* Nb2PdAl (space group P4/mmm): r2SCAN meta-GGA niobium 4d occupation number per atom 4.3, mean energy of the filled niobium 4d states measured from the Fermi level -2.16 eV, palladium 4d occupation number per atom 9.2, mean energy of the filled palladium 4d states measured from the Fermi level -3.77 eV, aluminum 3p occupation number per atom 2.3, mean energy of the filled aluminum 3p states measured from the Fermi level -2.92 eV
* Sr5(BO3)3Br (space group C2221, orthorhombic): HSE06 hybrid DFT calculated energy band gap 5.63 eV
* FeZn3 (space group P4/mmm): r2SCAN meta-GGA on-site magnetic moment m_Fe 2.81 μB
* Ti2MnPtSb2 (space group R3m, rhombohedral): r2SCAN meta-GGA logarithmic volume derivative of the magnetic moment 3.14, inverse volume compressibility 109 GPa